crystal	symmetry	theory	result
NbW3S8	No. 25	r²SCAN+rVV10	reflectivity for light of wavelength 450 nm 40 %; reflectivity for light of wavelength 550 nm 33 %; reflectivity for light of wavelength 633 nm 32 %; reflectivity for light of wavelength 650 nm 32 %
W3MoSe8	No. 187	r²SCAN+rVV10	bulk modulus B 52 GPa
ErCo(CN)6·4H2O	No. 63	r²SCAN+rVV10	minimum O–H interatomic distance 0.97 Å; minimum C–N interatomic distance 1.16 Å; minimum Co–C interatomic distance 1.86 Å; minimum Er–O interatomic distance 2.29 Å
MgInGa2	P4/mmm	r²SCAN	unscreened plasma frequency 9.50 eV; Fermi-surface rms average of v_F 14.4 ×10⁵ m/s; ρλ 8.11 ×10⁻¹⁶ Ω m²; ħω_p,min 9.36 eV; largest intraband plasma frequency 9.57 eV; ρλ product along the best axis 7.99 ×10⁻¹⁶ Ω m²
BaSrNi4Ge2	P-6m2	r²SCAN	(ρλ)_max (worst transport axis) 325 ×10⁻¹⁶ Ω m²
YMg6Zn2	P4/mmm	r²SCAN	Y-4d N(E_F) per eV per Y atom 1.67; Zn-3d N(E_F) per eV per Zn atom 0.009
Zr4Co2In4Sn	No. 10	r²SCAN	C44 71.7 GPa; C55 56.1 GPa; C66 73.5 GPa; C15 -7.5 GPa; C25 4.9 GPa; C35 6.9 GPa
Ta2Nb2Mn	No. 139	r²SCAN	elastic shear modulus 70.7 GPa; elastic modulus 190 GPa; Poisson's coefficient ν 0.34; calculated density 12.2 g/cm^3; bulk modulus 203 GPa; elastic anisotropy (universal index) 0.18
Y2Ti4Al3N3	C2/c	r²SCAN	minimum Ti–N interatomic distance 2.07 Å; minimum Y–N interatomic distance 2.42 Å; Al–Al nearest-neighbor distance 2.73 Å
Ra2CeAg5S6	C2/m	r²SCAN	E_f -1.22 eV/atom
C12H20Ca2CuN6O22	No. 2	r²SCAN+U+rVV10	E_f -0.91 eV/atom
Rb2KEuF6	No. 14	r²SCAN	average net Bader charge per Rb atom 0.91 e; average net Bader charge per K atom 0.89 e; average net Bader charge per Eu atom 2.25 e; average net Bader charge per F atom -0.83 e
LaInS3	No. 62	r²SCAN	La 5d orbital occupancy per atom 1.7; La 4f orbital occupancy per atom 0.2; band center ε_4f − E_VBM of occupied La states -1.79 eV; In 5s orbital occupancy per atom 0.9; band center ε_5s − E_VBM of occupied In states -6.35 eV; In 5p orbital occupancy per atom 1.6
La2GaAlO6	No. 12	r²SCAN shifted to the HSE06 gap	n(0) 2.04; high-frequency dielectric constant ε_∞ 4.17; real refractive index (589 nm) 2.08; optical anisotropy Δn in the long-wavelength limit 0.031; birefringence at 589 nm 0.032; Abbe value 45
PdAu2F8	No. 14	r²SCAN	C11 31.4 GPa; C12 16.3 GPa; C13 17.2 GPa; C22 87.2 GPa; C23 30.5 GPa; C33 54.5 GPa
HfTi3Bi3	No. 148	r²SCAN	Bi 6p orbital occupancy per atom 3.7; barycentre of the filled part of the Bi 6p band referenced to the Fermi energy -2.97 eV